Computed values

Compound  Space group  System  Method  Result
NiZn5O6  C2/m  [100]–[010] shear strain: +1.5%  r2SCAN+rVV10  net magnetic moment 0.17 μB per atom
brownmillerite In2Sr2O5  -  -0.8% [100] uniaxial strain  PET-MAD-S 1.6 (machine-learned potential)  energy relative to the unstrained cell 0.326 meV/atom; uniaxial stress, positive in tension -0.841 GPa